Formula	System	Method	Remark	Net spin moment of the cell [μB]
hafnium(IV) sulfide	neutral S vacancy in a sheet, calculated in a cell of 36 atoms	DFT-PBEsol	doubtful	0.015